Formula; Symmetry; Case; Functional; Remark; Result
As4BaCa3Ti; P-43n; -; HSE06; -; calculated band gap 1.86 eV
Co2Fe3Th; P6/mmm; -; r²SCAN+rVV10; -; atomic volume 14.9 Å³/atom
CuFe2HfC2O4F12; C2/c; (10-1) surface; r²SCAN+rVV10; perhaps lowered by a distortion; surface energy γ 0.47 J m-2
F2MgMnO8P2V; P-1; -; r²SCAN+U; -; net magnetic moment μ 0.00 μ_B/atom